Computed values

Within transition-state theory on rev-vdW-DF2//r2SCAN+rVV10, the reaction O-[C4H12NSi]* + Hf(NO3)4 → O-Hf(NO3)3* + [C4H12NSi]NO3 at a full inhibitor layer of bis(dimethylamino)dimethylsilane (bound by SiMe2(NMe2)2 + H* → SiC4H12N* + C2H7N; 2.1 per nm²), less one molecule per cell, on amorphous SiO2 with 4.1 OH per 100 Å² of surface (A = 1.45 nm², P = 10 Pa) (remark: not checked against measurements; one patch of a glass that a learned potential made; the reference layer relaxed to a lower form; the slab has a lower form; with estimated vibrations) is found to have a lg(r_net / s⁻¹) per site, competing pathways excluded, T = 150 °C of -19.3, a lg(r_net / s⁻¹) per site, competing pathways excluded, T = 250 °C of -16.1 and a lg(r_net / s⁻¹) per site, competing pathways excluded, T = 350 °C of -13.9.